First-principles data

C-for-Si substitution at the Σ5 (310)[001] STGB of fluorite CoSi2 (substitutional at the most open Si site, one solute per 0.89 nm²) was studied in r²SCAN (remark: not checked against measurements), where its segregation energy from a substitutional site in bulk CoSi2 (negative if bound) equals -1.64 eV.